First-principles data

According to the Bethe-Salpeter equation (on r2SCAN's bands), K3HBr2 (P-3m1) has a S1 exciton binding energy (BSE) of 1.670 eV, an E(first bright exciton) − E(S1) of 0.000 meV, an energy of the first non-dark singlet exciton relative to the lowest singlet of 0.000 meV, a total oscillator strength f_tot of the first bright exciton of 3.48 per nm³, a polarization-maximized oscillator strength of the lowest bright excitonic transition of 5.2 per nm³ and an E(S1) − E(T1) of 619.2 meV.

At the the Bethe-Salpeter equation (on r2SCAN's bands) level, dolomite-type barium titanium borate (gap: G0W0) shows a S1 exciton binding energy (BSE) of 1.160 eV, an E(first bright exciton) − E(S1) of 486 meV, an energy of the first non-dark singlet exciton relative to the lowest singlet of 486 meV, a total oscillator strength f_tot of the first bright exciton of 0.20 per nm³, a polarization-maximized oscillator strength of the lowest bright excitonic transition of 0.3 per nm³ and an E(S1) − E(T1) of 48.3 meV.

According to the Bethe-Salpeter equation (on r2SCAN's bands), sulvanite-type Cu3TaS4 (P-43m) has a S1 exciton binding energy (BSE) of 0.450 eV, an E(first bright exciton) − E(S1) of 54 meV, an energy of the first non-dark singlet exciton relative to the lowest singlet of 54 meV and an E(S1) − E(T1) of 196.3 meV.

At the the Bethe-Salpeter equation (on r2SCAN's bands) level, tin(II) bromide (SnBr2) (Pnma) shows a S1 exciton binding energy (BSE) of 0.346 eV, an E(first bright exciton) − E(S1) of 65 meV, a total oscillator strength f_tot of the first bright exciton of 0.93 per nm³, a polarization-maximized oscillator strength of the lowest bright excitonic transition of 2.8 per nm³ and an E(S1) − E(T1) of 215.0 meV.

At the the Bethe-Salpeter equation (on r2SCAN's bands) level, K4Br3Cl (Pm-3m) shows a S1 exciton binding energy (BSE) of 0.990 eV, an E(first bright exciton) − E(S1) of 0.000 meV, an energy of the first non-dark singlet exciton relative to the lowest singlet of 0.000 meV, a total oscillator strength f_tot of the first bright exciton of 8.40 per nm³, a polarization-maximized oscillator strength of the lowest bright excitonic transition of 8.4 per nm³ and an E(S1) − E(T1) of 154.8 meV.

According to the Bethe-Salpeter equation (on r2SCAN's bands), PSBr (Ama2) has a S1 exciton binding energy (BSE) of 0.547 eV, an E(first bright exciton) − E(S1) of 0.000 meV, a total oscillator strength f_tot of the first bright exciton of 1.33 per nm³, a polarization-maximized oscillator strength of the lowest bright excitonic transition of 4.0 per nm³ and an E(S1) − E(T1) of 419.9 meV.

According to the Bethe-Salpeter equation (on r2SCAN's bands), Rb2GaBrF4 (P4/mmm) has a S1 exciton binding energy (BSE) of 0.600 eV and an E(S1) − E(T1) of 4.1 meV.

At the the Bethe-Salpeter equation (on r2SCAN's bands) level, Li2SiN2 (I-42d) shows a S1 exciton binding energy (BSE) of 0.573 eV, an E(first bright exciton) − E(S1) of 0.000 meV, a total oscillator strength f_tot of the first bright exciton of 4.80 per nm³, a polarization-maximized oscillator strength of the lowest bright excitonic transition of 14.4 per nm³ and an E(S1) − E(T1) of 117.4 meV.